Compound  System  Functional  Remark  Result
La atom inserted into amorphous ZrB2  starting positions at the largest voids, after relaxation, mean over sites  RPBE on r2SCAN geometries  the same calculation in r2SCAN missed its lab check; a learned potential made the glass; other atoms move most in some hops; single hops understate the barrier to diffusion  barrier of the easiest single hop 2.17 eV; solution energy at the easiest hop's saddle (against bulk La) 4.25 eV
Ga atom inserted into amorphous W2C  starting positions at the largest voids, after relaxation, mean over sites  PBEsol on r2SCAN geometries  the same calculation in r2SCAN missed its lab check; a learned potential made the glass; other atoms move most in some hops; single hops understate the barrier to diffusion  barrier of the easiest single hop 2.38 eV
K atom inserted into amorphous Ta4N  starting positions at the largest voids, after relaxation, mean over sites  RPBE on r2SCAN geometries  the same calculation in r2SCAN missed its lab check; a learned potential made the glass; some hops end in hardly any well; single hops understate the barrier to diffusion  barrier of the easiest single hop 1.82 eV; solution energy at the easiest hop's saddle (against bulk K) 6.90 eV
In atom inserted into amorphous Ta4N  starting positions at the largest voids, after relaxation, mean over sites  r2SCAN  this method missed its lab check; a learned potential made the glass; single hops understate the barrier to diffusion  barrier of the easiest single hop 2.11 eV; solution energy at the easiest hop's saddle (against bulk In) 2.71 eV
an extra K atom in amorphous Ru80P20  relaxed from the largest voids, mean over sites  RPBE on r2SCAN geometries  the same calculation in r2SCAN missed its lab check; a learned potential made the glass; a lower path may be missing; single hops understate the barrier to diffusion  barrier of the easiest single hop 1.80 eV
W atom inserted into amorphous W64B20N16  starting positions at the largest voids, after relaxation, mean over sites  r2SCAN  this method missed its lab check; a learned potential made the glass; other atoms move most in some hops; single hops understate the barrier to diffusion  barrier of the easiest single hop 2.42 eV; solution energy at the easiest hop's saddle (against bulk W) 3.17 eV
an extra La atom in amorphous Ni50Ta50  relaxed from the largest voids, mean over sites  RPBE on r2SCAN geometries  the same calculation in r2SCAN missed its lab check; a learned potential made the glass; single hops understate the barrier to diffusion  barrier of the easiest single hop 1.65 eV
Ge atom inserted into amorphous Hf41Si11N48  starting positions at the largest voids, after relaxation, mean over sites  RPBE on r2SCAN geometries  the same calculation in r2SCAN missed its lab check; a learned potential made the glass; single hops understate the barrier to diffusion  barrier of the easiest single hop 0.83 eV; solution energy at the easiest hop's saddle (against bulk Ge) 1.84 eV
In atom inserted into amorphous Ni50Zr50  starting positions at the largest voids, after relaxation, mean over sites  RPBE on r2SCAN geometries  the same calculation in r2SCAN missed its lab check; a learned potential made the glass; single hops understate the barrier to diffusion  barrier of the easiest single hop 1.14 eV
B atom inserted into amorphous Ni50Ta50  starting positions at the largest voids, after relaxation, mean over sites  RPBE on r2SCAN geometries  the same calculation in r2SCAN missed its lab check; a learned potential made the glass; single hops understate the barrier to diffusion  barrier of the easiest single hop 1.06 eV
Y atom inserted into amorphous Ru80P20  starting positions at the largest voids, after relaxation, mean over sites  RPBE on r2SCAN geometries  the same calculation in r2SCAN missed its lab check; a learned potential made the glass; some hops end in hardly any well; single hops understate the barrier to diffusion  barrier of the easiest single hop 1.85 eV
an extra Li atom in amorphous Ru46W28N26  relaxed from the largest voids, mean over sites  r2SCAN  this method missed its lab check; a learned potential made the glass; the glass settled further at some sites; single hops understate the barrier to diffusion  barrier of the easiest single hop 1.13 eV; solution energy at the easiest hop's saddle (against bulk Li) 0.23 eV
an extra Hf atom in amorphous Ru50Zr50  relaxed from the largest voids, mean over sites  PBEsol on r2SCAN geometries  the same calculation in r2SCAN missed its lab check; a learned potential made the glass; other atoms move most in some hops; single hops understate the barrier to diffusion  barrier of the easiest single hop 1.28 eV
Pt atom inserted into amorphous Ru70Ta30  starting positions at the largest voids, after relaxation, mean over sites  r2SCAN  this method missed its lab check; a learned potential made the glass; single hops understate the barrier to diffusion  barrier of the easiest single hop 1.92 eV
Na atom inserted into amorphous Ti47N33O20  starting positions at the largest voids, after relaxation, mean over sites  PBEsol on r2SCAN geometries  the same calculation in r2SCAN missed its lab check; a learned potential made the glass; other atoms move most in some hops; single hops understate the barrier to diffusion  barrier of the easiest single hop 1.19 eV; solution energy at the easiest hop's saddle (against bulk Na) 1.63 eV
Ge atom inserted into amorphous Ti38B25N37  starting positions at the largest voids, after relaxation, mean over sites  PBEsol on r2SCAN geometries  the same calculation in r2SCAN missed its lab check; a learned potential made the glass; other atoms move most in some hops; single hops understate the barrier to diffusion  barrier of the easiest single hop 0.89 eV; solution energy at the easiest hop's saddle (against bulk Ge) 2.37 eV